Calculations on Nb$_{2}$C (space group P$\bar{3}$m1, no. 164) (-1% biaxial strain in the (0001) plane) with MACE-MPA-0 (machine-learned potential) yield an atomic volume of 13.9 Å3/atom. Calculations on TlMgH$_{3}$ (space group Pm$\bar{3}$m, no. 221) with DFT (PBE) yield an atomic volume of 13.2 Å3/atom.